Calculated properties

| Compound | System | Functional | Remark | Result |
|---|---|---|---|---|
| a-InZnO (In:Zn = 1:2) | O atom (of a hydroxyl; neighbours Zn at 1.99 Å (which has 4 O), Zn at 2.03 Å (4 O), Zn at 2.12 Å (6 O); H at 0.986 Å; 0.99 Å from the defect) at interstitial H (charge +1; as a hydroxyl; nearest metals Zn at 2.3 Å, Zn at 2.4 Å, In at 2.5 Å, Zn at 2.5 Å and Zn at 2.6 Å), broadened by 1 eV, energy scale aligned to the experimental peak of ZnO | r2SCAN with a full core hole | not checked against measurements; a learned potential made the glass | O K-edge XAS cross section at the maximum of the sole peak 1.45 Mb |
| amorphous indium gallium zinc oxide with an atomic ratio of In:Ga:Zn = 2:3:1 | O atom (neighbours Ga at 1.85 Å (which has 4 O), Ga at 1.88 Å (4 O), Ga at 2.00 Å (5 O)), defect-free quenched configuration #6, spectral broadening 1 eV, measured ZnO peak used as the energy calibration standard | LAK with a full core hole on r2SCAN geometries | not checked against measurements; a learned potential made the glass | X-ray absorption cross-section σ at O K-edge peak 1 of 2 1.14 Mb; O K-edge XANES peak height (absolute cross section, 2nd of 2 peaks) 0.95 Mb |
| a-GaZnO (Ga:Zn = 5:1) | O atom (neighbours Ga at 1.82 Å (which has 4 O), Ga at 1.85 Å (4 O), Zn at 2.08 Å (4 O)), defect-free quenched configuration #7, spectral broadening 1 eV, measured ZnO peak used as the energy calibration standard | r2SCAN with half a core hole | not checked against measurements; a learned potential made the glass | X-ray absorption cross-section σ at O K-edge peak 1 of 2 1.40 Mb; O K-edge XANES peak height (absolute cross section, 2nd of 2 peaks) 0.43 Mb |
| amorphous indium gallium zinc oxide with an atomic ratio of In:Ga:Zn = 3:1:1 | O atom (neighbours Ga at 1.90 Å (which has 5 O), In at 2.01 Å (4 O), In at 2.03 Å (5 O); 2.67 Å from the defect) at an O vacancy (charge 0; the missing O was bonded to 4 In; nearest metals In at 1.9 Å, In at 2.3 Å, In at 2.6 Å, In at 2.6 Å and In at 2.8 Å), broadened by 1 eV, energy scale aligned to the experimental peak of ZnO | r2SCAN with a full core hole | not checked against measurements; a learned potential made the glass; it may ionize in a larger cell | X-ray absorption cross-section σ at O K-edge peak 1 of 5 0.60 Mb; O K-edge XANES peak height (absolute cross section, 2nd of 5 peaks) 0.62 Mb; O K-edge XAS peak height (absolute cross section, 3rd of 5 peaks) 0.69 Mb; photoabsorption cross-section σ at O K-edge peak 4 of 5 0.88 Mb; photoabsorption cross-section σ at O K-edge peak 5 of 5 0.39 Mb |